Calculated properties

formula & system & method & remark & nuclear quadrupole coupling constant C_Q of ¹⁷O [MHz] \\
\hline
amorphous InGaZnO₄ generated with a cooling rate of 3 K/ps & O atom (bonded to 2 Ga and 1 Zn; 3.49 Å from the defect) at an O vacancy holding two H (charge +2; as one H on metal and a hydroxyl; the missing O was bonded to 2 In and 1 Ga; nearest metals Ga at 1.9 Å, In at 2.0 Å, In at 2.3 Å, Ga at 3.3 Å and Zn at 3.6 Å) & HSE06 on r2SCAN geometries & such values missed their lab check; a learned potential made the glass & 5.55 \\